Task: estimate the optB88-vdW//rev-vdW-DF2 result for adsorbed CH₃OH on Ru(0001) bearing 2.9 preadsorbed trimethylenemethane (tmm) units per nm² (1.02 nm² cell, tmm: trimethylenemethane) (remark: the same calculation in rev-vdW-DF2 missed its lab check on clean surfaces; it binds differently on the clean surface).
Answer: change in E_ads with respect to the pristine surface (positive = less strongly bound) 0.45 eV